First-principles data

compound & symmetry & case & theory & remark & result \\
\hline
WV2C2 & No. 166 & - & SevenNet-l3i5 (machine-learned potential) & - & Hill shear modulus 48.72 GPa; Young's modulus (Voigt–Reuss–Hill average) 135.2 GPa; elastic tensor component C11 260.0 GPa; elastic tensor component C12 145.2 GPa; elastic tensor component C13 183.6 GPa; elastic tensor component C33 259.7 GPa \\
Ti2Pt2NiCuZn2 & No. 115 & - & HSE06 hybrid DFT & - & calculated E_gap 0.00 eV \\
CdI2-type SiS2 & No. 164 & - & ωB97X & - & calculated E_gap 6.89 eV \\
PdPt2Al3 & No. 123 & - & DFT (PBEsol) & - & basal-plane resistivity scaling figure of merit (ρ_0λ) 8.424 10⁻¹⁶ Ω m²; c-axis resistivity–mean free path product 10.77 10⁻¹⁶ Ω m²; Poisson's ratio (Hill) 0.382 \\
Zr2GeN & P63/mmc & - & rev-vdW-DF2 & - & DOS near E_F (about ±0.2 eV) 0.422 states/eV per atom \\
V3Zn6Al2Ga & No. 12 & -1.5% isotropic strain within the (001) plane & SOGGA11 & - & DOS near E_F (about ±0.4 eV) 0.445 states/eV per atom; total energy per atom referenced to zero strain 5.177 meV atom⁻¹; average in-plane stress (σ_xx + σ_yy)/2 (tensile > 0) -3.614 GPa \\
BiAsSe3 & No. 160 & P = 1 GPa & sX-LDA & - & calculated E_gap 0.45 eV \\
Au2HgSiTe4 & I-42m & - & DFT (PBEsol) & - & E_form -0.02 eV atom⁻¹ \\
P & No. 10 & -0.5% [010] uniaxial strain & r2SCAN+D3(BJ) & - & longest P bond length in the first coordination shell 2.249 angstrom; mean strain normal to the load axis 0.199 % \\
SrPbTe2 & No. 166 & - & DFT (PBEsol) & - & lowest ω_opt(Γ) (< 0 if imaginary) 55.60 cm-1; average κ_L at 300 K 1.964 W/(m·K); κ_L along the c axis at 300 K 2.014 W/(m·K); lattice thermal conductivity (κ_xx + κ_yy + κ_zz)/3 at 300 K with one isotope per element 1.975 W/(m·K) \\
hexagonal diamond Si & P63/mmc & +1% uniaxial strain along [0001], other dimensions held & WC & - & total energy per atom referenced to zero strain 1.296 meV atom⁻¹; applied uniaxial stress (σ > 0 for tension) 2.032 GPa \\
In3AlAs2Sb2 & Pmm2 & +1% uniaxial strain along [010] & r2SCAN meta-GGA & - & lowest ω_opt(Γ) (< 0 if imaginary) 38.21 cm-1 \\
ordered Mg0.4Zn0.6O & No. 139 & - & DFT (PBEsol) & without LO-TO splitting & highest Γ-point phonon frequency 587 cm-1 \\
ScTaP2 & No. 166 & - & HSE06 hybrid DFT & - & atomic volume 16.9 Å³/atom \\
Cs2RbRhCl6 & No. 225 & +4.5% [110]/[001] shear strain & DD-r2SCANH & - & calculated E_gap 5.49 eV \\
Ra4AsP3H4 & No. 160 & - & PET-MAD-S 1.6 (machine-learned potential) & - & E_form -0.71 eV atom⁻¹ \\